Calculated properties

When Ta substituting for Ti (site 3 of 3) in Li2Ti3O7 (space group P21/m) (1 in 12) is calculated with DFT-HSE06, the theoretical largest spacing between adjacent energy levels near the Fermi level is 4.403 eV and the theoretical E_gap (HOMO-LUMO) is 0.000 eV.